Zr3GaO (Pnma) by r²SCAN+rVV10 -> computed band gap 0.00 eV
Zr2N (P4_2/mnm) by r2SCAN meta-GGA -> surface energy of the lowest termination of the easiest face at the N-rich limit 2.00 J/m²
InSb3Se6 (P2_1/m) by HSE06 hybrid DFT -> computed band gap 0.67 eV
Ti7V16WO32 (I-42m) by r²SCAN+U -> formation energy -2.59 eV per atom